Simulation summary

[MGGAC] NbFe4Pt5 (P4/mmm): total magnetic moment per atom = 1.4 μB/atom
[r2SCAN+D3(BJ)] Y2Pt4InGa (P-3m1), (10-10) surface, 3.8 Å film: surface energy per unit area = 2.1 J/m2
[DFT-r2SCAN] Ag₂V₂TiS₆ (No. 12): cell length a = 5.787 Å, b = 10.12 Å, unit-cell parameter c = 7.731 Å, crystallographic density Dx = 4.301 g cm⁻³, average nearest-neighbor distance = 2.333 Å, lattice angle β of the conventional cell = 108.0 degrees
[DFT-PBEsol] Mg4Y5Zn (P4/mmm), Ca substituting for Y (site 2 of 3), 20% Ca: mean density of states in a window of roughly ±0.4 eV centred on EF = 0.958 states/eV per atom